Q: What does TASK on r2SCAN geometries give for cubic ZnS (F-43m) with Ga/(Ga+Zn) = 6.25% (1.6×10²¹ cm⁻³) (periodic array of neutral dopants, at the undoped r2SCAN lattice, no spin-orbit coupling) (remark: not checked against measurements)?
A: The theoretical centroid of the majority-spin Ga s-derived in-gap level, measured from the valence band maximum is 2.85 eV, the theoretical onset of the majority-spin Ga s-derived gap state above the VBM is 2.73 eV, the theoretical top of the majority-spin-channel Ga s defect band in the gap, referenced to the VBM is 2.89 eV, the filling of the majority-spin gallium s level in the gap is 100 % and the fraction on the gallium atom of the majority-spin Ga s level in the gap is 41 %.

Task: estimate the HSE06 on r2SCAN geometries result for crystalline ZnSe (F-43m) containing 6.25 Ga_Zn impurities per hundred Zn sites (1.4×10²¹ cm⁻³) (periodic array of neutral dopants, at the undoped r2SCAN lattice, no spin-orbit coupling) (remark: not checked against measurements; its carriers are neither clearly free nor bound).
Answer: theoretical centroid of the majority-spin Ga s-derived in-gap level, measured from the valence band maximum 2.39 eV, theoretical onset of the majority-spin Ga s-derived gap state above the VBM 2.25 eV, theoretical top of the majority-spin-channel Ga s defect band in the gap, referenced to the VBM 2.44 eV, filling of the majority-spin gallium s level in the gap 100 % and fraction on the gallium atom of the majority-spin Ga s level in the gap 36 %